DFT results

[PBEsol ΔSCF on r2SCAN+rVV10 geometries] bare Al(111), W atom (in Cl4W; bonded to 4 Cl, and to 4 Al of the surface) of the adsorbed product of the step WCl5 → WCl4* + Cl*, coverage 0.91 per nm² (remark: not checked against measurements; the product may have lower forms; about the mean of a spin-split line; less sure for a transition metal in a compound): work-function-corrected W 4f7/2 binding energy shift vs. W with 6 bonded F neighbours in WF6 vapour (Φ of the adsorbate-free surface added) = -9.56 eV
[PBEsol ΔSCF on r2SCAN+rVV10 geometries] clean InAs(110) slab, W atom (in F5W; bonded to 5 F, and to As of the surface) of the adsorbed product of the step WF6 → WF5* + F*, areal coverage of 0.64 per square nanometer (remark: not checked against measurements; the product may have lower forms; less sure, as electrons probably drifted into a level that the hole pulls down; less sure for a transition metal in a compound): ΔBE(W 4f7/2) vs. gas-phase WF6 (reference W bonded to 6 F) = -5.60 eV
[r2SCAN ΔSCF on r2SCAN+rVV10 geometries] clean Si(100)-p(2×2) surface with asymmetric dimers, W atom (in Cl3W; bonded to 3 Cl, and to 4 Si of the surface) of reacted WCl5 (split into Cl3W (on Si) and 2 × Cl (on Si)), areal coverage of 0.85 per square nanometer (remark: not checked against measurements; other products may be lower; less sure, as electrons probably drifted into a level that the hole pulls down; about the mean of a spin-split line; less sure for a transition metal in a compound): ΔBE(W 4f7/2) vs. gas-phase WF6 (reference W bonded to 6 F) = -8.33 eV, screening contribution to the W 4f7/2 binding energy shift with respect to W bound to 6 F atoms in gaseous WF6 = -3.77 eV
[PBEsol ΔSCF on r2SCAN+rVV10 geometries] bare W(110) surface, W atom (in Cl4W; bonded to 4 Cl, and to 4 W of the surface) of reacted WCl6 (split into Cl4W (on W) and 2 × Cl (on W)), areal coverage of 0.88 per square nanometer (remark: not checked against measurements; other products may be lower; less sure for a transition metal in a compound): work-function-corrected W 4f7/2 binding energy shift vs. W with 6 bonded Cl neighbours in WCl6 vapour (Φ of the adsorbate-free surface added) = -6.05 eV
[RPBE ΔSCF on r2SCAN+rVV10 geometries] bare Rh(111) surface, W atom (in Cl4W; bonded to 4 Cl, and to 3 Rh of the surface) of the adsorbed product of the step WCl5 → WCl4* + Cl*, areal coverage of 1.01 per square nanometer (remark: not checked against measurements; the product may have lower forms; less sure for a transition metal in a compound): work-function-corrected W 4f7/2 binding energy shift vs. W with 6 bonded F neighbours in WF6 vapour (Φ of the adsorbate-free surface added) = -7.77 eV